Simulation summary

| crystal | symmetry | theory | remark | energy of formation [eV per atom] |
|---|---|---|---|---|
| CdCaBaPAs | Cmc21 | MS0 | - | -1.05 |
| InAlS3 | Cmc21 | rVV10 | - | -0.95 |
| manganese diantimonide (MnSb2) | Pa-3 | DFT-HSE06 | doubtful: it includes the strain energy of another functional's geometry | 0.01 |
| hafnium germanate (HfGeO4) | P4/nbm | MACE-MPA-0 (machine-learned potential) | - | -2.73 |
| InCdRbCl6 | P312 | r2SCAN+SOC | doubtful: it includes the strain energy of another functional's geometry | -1.61 |
| W2Mo3NbCN5 | Pm | DFT-HSE06 | - | -0.39 |
| LiGaSe2 | I-42d | DFT-HSE06 | - | -1.05 |
| ordered Cs0.5Rb0.5S | Imm2 | PET-MAD-S 1.6 (machine-learned potential) | - | -1.13 |